When Zn8S5Se3 (P3m1) is calculated with PBEsol, the electron effective mass is 0.14 m0.
When ZrSiC₂ (P3m1) is calculated with PBEsol (remark: doubtful: the gap is so narrow that the bands may be inverted), the electron effective mass is 0.58 m0.
When ordered Ge₀.₂₅Si₀.₇₅O₂ (C2) (+1.6% uniaxial strain along [010], other dimensions held) is calculated with r2SCAN, the electron effective mass is 0.58 m0.
When ordered W₀.₅Mo₀.₅S₂ (P6̄m2) (+2% uniaxial strain along [11-20], other dimensions held) is calculated with optB88-vdW, the electron effective mass is 0.68 m0.
When ordered YSc₀.₅In₁.₅N₃ (C2) (+1.6% uniaxial strain along [001]) is calculated with PBEsol, the electron effective mass is 0.17 m0.
When half-Heusler CoZrSb is calculated with r2SCAN, the electron effective mass is 1.66 m0.
We ran rev-vdW-DF2 on Nb₂BiTaLi₄O₁₂ (R3) (+3% uniaxial strain along [0001], other dimensions held) and found that its electron effective mass is 2.31 m0.
We ran PBE on indium niobate (InNbO₄) (Cmmm) and found that its electron effective mass is 0.63 m0.
When AlGa₂N₃ (P3m1) is calculated with PW91, the electron effective mass is 0.23 m0.
We ran WC on NaK₂Cl₃ (I4/mmm) (-1% biaxial strain in the (001) plane) and found that its electron effective mass is 0.44 m0.
We ran r2SCAN on ScLuSi₂O₇ (C2) (+2.4% biaxial strain in the (100) plane) and found that its electron effective mass is 2.41 m0.
When NbNa₃O₈ (I4̄2m) is calculated with r2SCAN, the electron effective mass is 2.47 m0.
We ran PW91 on ordered Ga₀.₂₅Al₀.₇₅N (P3m1) (+3% biaxial strain in the (0001) plane, other dimensions held) and found that its electron effective mass is 0.23 m0.
When ordered Sn₀.₂₅Ge₀.₇₅O₂ (P2) (+1% uniaxial strain along [001]) is calculated with optB88-vdW, the electron effective mass is 0.16 m0.
We ran r2SCAN on rocksalt lead selenide (Fm3̄m) and found that its electron effective mass is 0.15 m0. Experiment gives it an electron mass of 0.07 m_e (300 K).
We ran rev-vdW-DF2 on ordered Mo₀.₇₅W₀.₂₅Te₂ (Imm2) (-2% biaxial strain in the (010) plane) (remark: doubtful) and found that its electron effective mass is 0.42 m0.